Computed values

CH$_{3}$CHCH$_{3}$ adsorbed on the N/Ti termination of TiN(100) / rev-vdW-DF2 / shortest C-Ti distance (adsorbate C, surface Ti): 2.23 Å / C-C bond length of the adsorbed species: 1.53 Å